Calculated properties

crystal; space group; case; experimental value; method; remark; result
ScAl3Te6; P-31c; Te vacancy; -; the study of a defect in HSE06 (with r2SCAN+rVV10's lattice and size correction); -; "EC − ED (HSE06) 1.34 eV; energy distance from the anion vacancy's deepest charge transition level to the closer band edge with the HSE06 hybrid functional 0.87 eV"
Mg5Zn3WSi3O17; P1; -; -; HSE06; -; computed band gap 4.76 eV
FeSi-type AlPd; -; -; AlPd (rhombohedral, R-3): density = 7.75 g/cm³ (298 K, X-ray density, X-ray diffraction); r2SCAN; -; "mass density 7.71 g/cm3; energy above the lowest-energy combination of other phases -92 meV/atom; cohesive energy of the solid 4.78 eV atom⁻¹; density of states at the Fermi level 0.25 per eV per atom"
AgMgO4RbSn; P21/c; -; -; r2SCAN; -; bulk modulus K 108 GPa
(0 1 1) Ag2Hg2Mg2NaS10Tl3 surface; C222; -; -; r2SCAN; -; surface energy 0.38 J/m^2
Ga2Nb; Fddd; -; -; r2SCAN; -; computed band gap 0.00 eV
CrFe3Li4O8; Pmma; -; -; r2SCAN+U; -; mean atomic volume 9.0 Å^3/atom
NbNi6Si; Pm-3m; -; -; PBEsol; -; mean atomic volume 11.2 Å^3/atom
AlGa2Ti3; P4/mmm; -; -; r2SCAN; -; computed band gap 0.00 eV
(0 0 1) SiZr2 surface; I4/mcm; -; -; r2SCAN+rVV10; -; surface energy 2.34 J/m^2
AuGa2Hf; P4/mmm; -; -; r2SCAN; -; magnetic moment 0.00 μB per atom
Ag5AlS4; I-4; element: Ag, temperature: 600, vacancies: 0; -; PET-MAD corrected by r2SCAN, by classical dynamics; from a line fitted to a curved Arrhenius plot; activation energy of silver self-diffusion in the defect-free crystal from molecular dynamics with a DFT-corrected interatomic potential 0.66 eV
MgO2V; I41/amd; -; -; HSE06; -; "max. atomic moment 2.18 μ_B; magnetization 0.00 T; FM stabilisation energy against the most favourable competing order -242 meV per magnetic atom"
(0 1 0) CuNaSe4Y2 surface; Cmcm; -; -; r2SCAN; -; surface energy 0.46 J/m^2
Rh5Ru4; I4/mmm; -; -; r2SCAN; -; "elongation of the Wulff shape 1.03; flatness of the Wulff polyhedron 1; Wulff area fraction of the main facet family 57 %; average surface energy of the equilibrium crystal shape 2.65 J/m^2; formation energy of a 5 nm nanoparticle 0.304 eV atom⁻¹; ECS sphericity 0.94"
BiInO7Y2; C2221; -; -; r2SCAN; -; mean atomic volume 13.8 Å^3/atom
(1 0 0) C7Ta8 surface; Fm-3m; slab: large; -; the study of adsorption in BEEF-vdW (on RPBE's structures); -; Bayesian error estimate σ for the adsorption energy of oxygen (BEEF-vdW) 0.38 eV
RbScO(CN2); P4/nmm; -; -; r2SCAN+rVV10; -; mean atomic volume 17.8 Å^3/atom
Cu7Se4; R-3m; -; -; r2SCAN; -; mean atomic volume 18.2 Å^3/atom
Co4GeMn4Ni4Si3; Cmmm; -; -; r2SCAN; -; mean atomic volume 11.4 Å^3/atom
AlF3; Fd-3m; -; AlF3 (R-3c): band gap = 11.0 eV (approximate value); HSE06; -; computed smallest direct gap 10.78 eV
CdMgO14Ta3Tl3; R-3m; -; -; r2SCAN+rVV10; -; computed band gap 0.82 eV
Bi3Cu2I2; R-3m; -; -; r2SCAN+rVV10; -; bulk modulus K 31 GPa
Bi2Sr5Te2; R-3m; -; -; r2SCAN+rVV10; -; magnetic moment 0.00 μB per atom
Bi10Ge4O23; P1; -; -; HSE06; -; computed band gap 3.30 eV
CoFe5Sc2Ti; P-3m1; -; -; r2SCAN; -; heat of formation -0.23 eV atom⁻¹
Nb3Ir5; P4/mmm; -; -; r2SCAN; -; bulk modulus K 304 GPa
(10-10) Ba3N4O9Si6 surface; P3; -; -; r2SCAN; -; surface energy 1.36 J/m^2
AsBiO3; P-1; substitutional germanium on the arsenic site; -; derived from HSE06, and from the study of a defect (r2SCAN, against HSE06's band edges); -; energy separation between the dopant's acceptor level and the closer band edge 1.28 eV
Ba3BiO5; P-1; -; -; r2SCAN+rVV10; -; heat of formation -2.38 eV atom⁻¹
Au2CdO4; I41/a; -; -; HSE06; -; computed band gap 2.97 eV
(1 0 0) AlGaGeN4Zn surface; P21; -; -; r2SCAN; -; surface energy 1.93 J/m^2